## hydroxyl-covered wurtzite ZnO(0001) bearing 5.6 μ-OH per nm², etch step *Zn + *OH + HF(g) + NH3(g) → *Zn-F + H2O(g) + NH3(g) (HF turning OH into H2O, with NH3 as the proton's relay), 1.08 nm² cell
rev-vdW-DF2//r²SCAN+rVV10 results
remark: not checked against measurements; a better way to the gas may need less; a higher saddle may lie on the way; a lower path may exist; the polar slab has an unscreened field; the saddle covers only a later part of the step
overall activation energy (maximum energy rise from any state to any later state, desorption included): 1.83 eV

## O transfer from adsorbed MoO2Br to the Mo/Si-terminated tetragonal MoSi2(110) surface to give MoOBr* and O*
harmonic transition-state theory on rev-vdW-DF2 results
remark: this method missed its lab check on barriers; only an estimate, as no saddle converged
log10(k1/s⁻¹), forward step, T = 200 °C: 8.8
log10(k1/s⁻¹), forward step, T = 300 °C: 9.4
log10(k1/s⁻¹), forward step, T = 400 °C: 9.8
log10 of the reverse rate constant in s⁻¹ at 300 °C, per site at unit coverages: 7.6